Calculated properties

| formula | symmetry | method | calculated band-gap energy [eV] |
|---|---|---|---|
| monoclinic Hf2Bi3Sb3 | Cm | SCAN | 0.00 |